First-principles data

Within scalar-relativistic r²SCAN, the iodine–iridium neutral-atom pair in isolation (lowest electronic state found) is found to have an E(HOMO) at a distance of 0.4 Å of -3.29 eV, an E(HOMO) at a distance of 0.45 Å of -6.49 eV, an E(HOMO) at a distance of 0.5 Å of -6.77 eV, an E(HOMO) at a distance of 0.6 Å of -2.57 eV, an E(HOMO) at a distance of 0.7 Å of -3.92 eV and an E(HOMO) at a distance of 0.8 Å of -4.74 eV.
Within scalar-relativistic r²SCAN, the sulfur–nickel neutral-atom pair in isolation (lowest electronic state found) is found to have an E(HOMO) at a distance of 1.8 Å of -5.68 eV.